Q: What does DFT (r2SCAN) give for an O atom (bonded to 1 In, 1 Ga and 1 Zn; 3.04 Å from the defect) at an O vacancy (charge 0; the missing O was bonded to 1 In, 1 Ga and 1 Zn; nearest metals Ga at 1.8 Å, In at 2.1 Å, Zn at 2.4 Å, Ga at 2.8 Å and Ga at 3.2 Å) in amorphous InGaZnO$_4$ (remark: not checked against measurements; a learned potential made the glass; it may ionize in a larger cell; with the core hole its sign may differ)?
A: The O 1s XPS binding energy shift (initial-state approximation) referenced to the mean of all O sites in the defect-free film is -0.23 eV and the O 1s binding energy shift without final-state effects, relative to the same atom in the absence of the defect is 0.13 eV.